{"compound": "Ge3Si", "space_group": "R-3m", "method": "r²SCAN", "atomic volume [Å3/atom]": 22.1}
{"compound": "MgScCF", "space_group": "P63mc", "method": "r²SCAN", "crystallographic density Dx [g/cm3]": 3.05, "decomposition energy (negative if stable) [meV per atom]": 95, "cohesive energy [eV/atom]": 5.21}
{"compound": "manganese(III) fluoride", "space_group": "I41/a", "method": "r2SCAN+U+rVV10", "total magnetic moment per atom [Bohr magnetons per atom]": 1.00}
{"compound": "CsTiF3", "space_group": "Cmcm", "method": "r²SCAN", "crystallographic density Dx [g/cm3]": 4.27, "cohesive energy [eV/atom]": 4.70}
{"compound": "layered perovskite MoSr2O4", "space_group": "I4/mmm", "method": "constrained RPA (on r2SCAN's bands without spin)", "intra-atomic exchange parameter J_cRPA for the frontier d states [eV]": 0.29, "interionic electron-transfer cost normalised to the hopping-induced spread of the orbitals": 0.80, "U/W for the frontier d manifold in the constrained random-phase approximation": 0.83, "U_cRPA (frontier d bands) [eV]": 3.1}
{"compound": "silver(II) oxide", "space_group": "P42/mmc", "expt.": "AgO (P21/c): formation enthalpy = -12.15 kJ/mol (298 K)", "method": "r2SCAN+rVV10", "enthalpy of formation [eV/atom]": -0.17}
{"compound": "Li7O2", "space_group": "Pmmn", "method": "r²SCAN", "enthalpy of formation [eV/atom]": -1.27}
{"compound": "Mo2SrO7", "space_group": "Ama2", "method": "r²SCAN", "crystallographic density Dx [g/cm3]": 3.86, "decomposition energy (negative if stable) [meV per atom]": 63, "cohesive energy [eV/atom]": 5.72}
{"compound": "Ta2MgO5", "space_group": "C2", "method": "r²SCAN", "total magnetic moment per atom [Bohr magnetons per atom]": 0.00}
{"compound": "MnCrTiC", "space_group": "P4/nmm", "method": "r²SCAN", "atomic volume [Å3/atom]": 12.0}
{"compound": "SnAlInO5", "space_group": "P2/m", "method": "r2SCAN+rVV10", "atomic volume [Å3/atom]": 12.3}
{"compound": "MnNiCs2O4", "space_group": "P2", "method": "r2SCAN+U", "enthalpy of formation [eV/atom]": -1.49}